Q: What does r2SCAN+rVV10//rev-vdW-DF2 give for the reaction Ru(CH2CHCHCH2)(PhEt)* → Ru(CH2CHCHCH2)* + PhEt* on Ru(10-15) precovered with 1.2 PhEt per nm² (1.69 nm² cell, PhEt: ethylbenzene) (remark: the same calculation in rev-vdW-DF2 missed its lab check on clean surfaces' barriers; the barrier may be too high, as the path starts above the reactants' lowest state; the saddle has no imaginary mode on a rigid slab; the clean surface's value is doubtful)?
A: The change in apparent activation energy relative to the clean surface, both measured from the gas phase is 0.57 eV.

Q: What does r2SCAN+rVV10//rev-vdW-DF2 give for the reaction IrCp(CO)2* → IrCp(CO)* + CO* on Ir(111) precovered with 7.4 O per nm² (1.61 nm² cell) (remark: the same calculation in rev-vdW-DF2 missed its lab check on clean surfaces' barriers; it binds differently on the clean surface)?
A: The change in apparent activation energy relative to the clean surface, both measured from the gas phase is 0.93 eV.